α-quartz SiO2 [P3_221, #154], C–Na complex (C_Si–Na_i), charge 0, spin 1/2, about C1 symmetry, nucleus: Si with 4 O at 1.60 to 1.65 Å, 2.65 Å from the atom with the most spin / DD-PBE0 on HSE06 geometries (remark: the isotropic part lacks core polarization) / isotropic hyperfine interaction with the ²⁹Si nucleus: -16.6 MHz / anisotropic HF interaction constant b for ²⁹Si (defined by A∥ = a + 2b): -1.94 MHz
4H-SiC, Cl–Ti complex (Cl_C–Ti_Si), 4H polytype, charge +1, spin 1, on the quasi-cubic site of C and the quasi-cubic site of Si, about Cs symmetry, nucleus: Si with 3 C at 1.83 to 1.84 Å and 2 Si at 2.61 to 2.62 Å, 4.14 Å from the atom with the most spin / PBEsol on HSE06 geometries (remark: the ground state is unsure; the isotropic part lacks core polarization) / isotropic hyperfine interaction with the ²⁹Si nucleus: -47.1 MHz / anisotropic HF interaction constant b for ²⁹Si (defined by A∥ = a + 2b): -22.1 MHz
Si, Ge–Se complex (Ge_Si–Se_Si), charge +1, spin 1/2, about C3v symmetry, nucleus: Si with 4 Si at 2.36 Å, 8.13 Å from the atom with the most spin, mean of 6 alike / DD-PBE0 on HSE06 geometries (remark: probably depends on the cell's size; the isotropic part lacks core polarization) / isotropic hyperfine interaction with the ²⁹Si nucleus: -12.8 MHz / anisotropic HF interaction constant b for ²⁹Si (defined by A∥ = a + 2b): -0.35 MHz